Calculations on Pb3Au2Zn2P4 in P-3m1 (+2.4% shear strain between [11-20] and [0001]) with HSE06 hybrid DFT yield a computed electronic band gap of 0.00 eV.
In experiments on unstrained FeGe (hexagonal, P6/mmm), a = 5.003 Å (X-ray diffraction). Calculations on hexagonal iron germanide (-1.5% uniaxial strain along [0001]) with r2SCAN meta-GGA yield an a-axis lattice constant of 4.998 Å, a cell parameter along the c axis of 4.050 Å, a theoretical density of 7.304 g/cc, a mean distance to the closest neighbouring atom of 2.489 Å, a shortest bond length from Fe to its first coordination sphere of 2.486 Å and a distance from iron to the furthest atom in its first coordination sphere of 2.499 Å.
Measurements on unstrained KTaO3 (perovskite, Pm-3m) find an electron mass of 0.8 m_e (density-of-states, Seebeck coefficient). With DFT (PBEsol), we obtain for KTaO3 in Pm-3m (+2% biaxial strain in the (110) plane, other dimensions held) an electron effective mass m* of 0.40 m_e.
Calculations on Zr4Pt4SnGeSi2 in Pm with PBE0-1/3 yield a computed electronic band gap of 2.59 eV.
Calculations on TaNb2BiO10 in Cm (at 8 GPa) with HSE06@PBE yield a computed electronic band gap of 2.91 eV.
In experiments on unstrained NbO2 (I41/a), the band gap is 0.88 eV. With HSE06 hybrid DFT, we obtain for α-niobium dioxide in I4_1/a (+1.2% shear strain between [001] and [110]) a computed electronic band gap of 1.47 eV.
Calculations on Y2Sc2O in P4/mmm (at 2 GPa) with DFT (PBEsol) yield an average DOS within approximately ±0.2 eV of the Fermi level of 1.043 states/eV per atom.
Calculations on CdMnSSe in Pmm2 (no spin) with r2SCAN meta-GGA yield a computed electronic band gap of 0.00 eV.
With rev-vdW-DF2, we obtain for GaP5 in Cc (at 6 GPa) a power reflection coefficient at 589 nm of 55.07 %, an index of refraction n for 589 nm light of 4.779, an extinction coefficient κ (λ = 589 nm) of 3.024, an index of refraction n for 193 nm light of 1.198 and an extinction coefficient κ (λ = 193 nm) of 2.837.
Calculations on LiK2F6 in P-62m with r2SCAN meta-GGA yield a theoretical density of 2.670 g/cc, a mean distance to the closest neighbouring atom of 2.198 Å, an a-axis lattice constant of 6.505 Å, a cell parameter along the c axis of 3.380 Å and an average distance from the K site to its 6 nearest neighbors of 2.690 Å.
Calculations on MnRu5Si4 in P4/mmm with MS-B86bl (remark: not the ground state; doubtful) yield a near-EF spin polarization of 63.94 %.
With HSE06 hybrid DFT, we obtain for HgAsP in C2 (remark: doubtful: it includes the strain energy of another functional's geometry) a formation enthalpy of 0.14 eV atom⁻¹.
With r2SCAN meta-GGA, we obtain for Sc3Se2S2 in C2/m (-2% uniaxial strain along [010]) an average volume per atom of 22.1 Å³/atom.
Calculations on La4AgZn2Al in C2/m (C2/m order) with WC yield an average DOS within approximately ±0.4 eV of the Fermi level of 0.901 states/eV per atom.
Calculations on GaAl4P5 in I-4m2 with GFN1-xTB (tight binding) yield a lowest ω_opt(Γ) (< 0 if imaginary) of 79.87 cm^-1.
With r2SCAN meta-GGA, we obtain for LuFeSi in Pnma (on the lattice of ScFeSi) an average DOS within approximately ±0.4 eV of the Fermi level of 0.878 states/eV per atom.